{"formula": "Cr₃Se₄", "case": "2D sheet, +2% uniaxial strain along the shortest lattice vector", "xc": "SevenNet-0 (machine-learned potential)", "elastic strain energy [meV/atom]": 1.677, "uniaxial stress as force per unit width (positive for tension) [N/m]": 1.620}